First-principles data

With LDA, we obtain for tribromofluoromethane (Pnma) a lowest optical phonon at the zone centre (negative if imaginary) of 28.53 cm⁻¹.

With HSE, we obtain for CoPtNi2Ag4 intermetallic (I4mm) (remark: doubtful) a formation energy of 0.05 eV/atom.

Calculations on ScRuAl5 intermetallic (P4/mmm) with vdW-DF2 yield a formation energy of -0.55 eV/atom.

Calculations on ScSb2 (scandium antimonide) (P4/nmm) with HSE yield a bulk modulus of 73 GPa.

With HSE, we obtain for tin disulfide (Fd-3m) a lattice constant a of 10.41 Å, a density of 4.301 g/cm³, a mean distance to the nearest neighbour of 2.565 Å, a shortest distance from Sn to its first shell of neighbours of 2.565 Å and a longest distance from Sn to its first shell of neighbours of 2.565 Å. When SnS2 (hexagonal, P-3m1) is measured, the density is 4.51 g/cm³.

Calculations on Cu2NiMoO6 (copper nickel molybdenum oxide) (R3) with optB88-vdW (remark: doubtful) yield a formation energy of -1.30 eV/atom.

Calculations on Cs6TaNbS8 (cesium tantalum niobium sulfide) (P-43m) with HSE yield a calculated smallest direct gap of 3.506 eV and a median energy of the optical transitions of 7.415 eV.

With SevenNet-0+D3(BJ) (machine-learned potential), we obtain for CAsF5N2OSe2 (P21/c) a formation energy of -1.01 eV/atom.

With GGA-PBEsol, we obtain for Zr3NbAl2C2 (zirconium niobium aluminum carbide) (P-3m1) (P-3m1 order with 0% unlike pairs) a volume of 16.3 Å³/atom.

With GGA-PBEsol, we obtain for Cd3ZnSeTe3 (P3m1) a formation energy of -0.41 eV/atom.

With GGA-PBEsol, we obtain for magnesium indium telluride (Ama2) a shear modulus (Hill average) of 12.72 GPa, a Young's modulus (Hill average) of 32.49 GPa, a Poisson's ratio (Hill average) of 0.277, a longitudinal speed of sound in a polycrystal of 2.805 km/s and a transverse speed of sound in a polycrystal of 1.558 km/s.

Calculations on YF3 (Pmmn) with r²SCAN yield a mean electron effective mass of 2.55 m_e.

With HSE, we obtain for C13H11Br2N2Sb (Cm) (+1.6% biaxial strain in the (001) plane) a calculated band gap of 3.00 eV.

Calculations on SrMnSn intermetallic (P4/nmm) (at 2 GPa) with HSEsol yield a largest spin moment on one atom of 4.288 μB.

Calculations on FePd3 intermetallic (P4/mmm) with OFR2 yield a volume of 14.1 Å³/atom.

Calculations on Lu3NbO7 (lutetium niobium oxide) (Pnma) with GGA-PBEsol (remark: without LO-TO splitting) yield a highest zone-center phonon frequency of 898 cm-1.